Computed values

- β-Ga2O3 (C2/m), Mg on Ga's site next to interstitial H, charge 0, at a 6-fold site of Ga, C1 symmetry, atom: the defect's H, with 1 O as neighbours: DFT-r2SCAN on-site force constant (stiffest axis, with all other atoms held) 41.8 eV/Å², on-site force constant (middle axis, with all other atoms held) 4.63 eV/Å², on-site force constant (softest axis, with all other atoms held) 1.45 eV/Å², harmonic zero-point energy with H less that with D 90 meV
- 4H-SiC, interstitial oxygen atom complexed with phosphorus incorporated on the carbon sublattice, 4H polytype, charge -1, Cs symmetry, atom: the defect's O, with 3 Si as neighbours: DFT-r2SCAN (remark: the structure may be metastable in r2SCAN) on-site force constant (stiffest axis, with all other atoms held) 39.8 eV/Å², on-site force constant (middle axis, with all other atoms held) 31.8 eV/Å², on-site force constant (softest axis, with all other atoms held) 16.4 eV/Å²
- c-Si, interstitial oxygen atom complexed with an interstitial lithium atom, charge +1, Cs symmetry, atom: the defect's Li, with 1 O and 10 Si as neighbours: DFT-r2SCAN on-site force constant (stiffest axis, with all other atoms held) 6.60 eV/Å², on-site force constant (middle axis, with all other atoms held) 3.30 eV/Å², on-site force constant (softest axis, with all other atoms held) 3.28 eV/Å²
- alpha-Al2O3 (R-3c), C on O's site next to C on O's site, charge +2, C1 symmetry, atom: the other of the defect's two C, with 1 C and 2 Al as neighbours: DFT-r2SCAN on-site force constant (stiffest axis, with all other atoms held) 78.5 eV/Å², on-site force constant (middle axis, with all other atoms held) 11.8 eV/Å², on-site force constant (softest axis, with all other atoms held) 5.88 eV/Å²
- α-quartz SiO$_2$, sulfur incorporated on the oxygen sublattice complexed with carbon incorporated on the oxygen sublattice, charge +1, C1 symmetry, atom: the defect's C, with 1 S and 2 Si as neighbours: DFT-r2SCAN on-site force constant (stiffest axis, with all other atoms held) 35.8 eV/Å², on-site force constant (middle axis, with all other atoms held) 23.5 eV/Å², on-site force constant (softest axis, with all other atoms held) 6.95 eV/Å²
- HfZrO$_4$ (Pc, monoclinic), native oxygen interstitial complexed with an interstitial hydrogen atom, polar orthorhombic phase, Hf and Zr in alternate (001) planes, charge -1, at a 3-fold site of O, C1 symmetry, atom: the defect's O, with 1 H, 1 Hf, 2 Zr and 4 O as neighbours: DFT-r2SCAN (remark: further local modes may be missing) on-site force constant (stiffest axis, with all other atoms held) 48.2 eV/Å², on-site force constant (middle axis, with all other atoms held) 18.4 eV/Å², on-site force constant (softest axis, with all other atoms held) 11.3 eV/Å²
- zinc-blende SiGe (F$\bar{4}$3m, cubic), interstitial oxygen atom complexed with an interstitial hydrogen atom, an ordered alloy, charge -1, Cs symmetry, atom: the defect's O, with 1 Si and 1 Ge as neighbours: DFT-r2SCAN on-site force constant (stiffest axis, with all other atoms held) 36.9 eV/Å², on-site force constant (middle axis, with all other atoms held) 13.6 eV/Å², on-site force constant (softest axis, with all other atoms held) 1.42 eV/Å²
- wurtzite ZnO (P63mc), F on O's site next to N on O's site, charge 0, Cs symmetry, atom: the defect's F, with 4 Zn as neighbours: DFT-r2SCAN on-site force constant (stiffest axis, with all other atoms held) 5.59 eV/Å², on-site force constant (middle axis, with all other atoms held) 4.96 eV/Å², on-site force constant (softest axis, with all other atoms held) 3.12 eV/Å²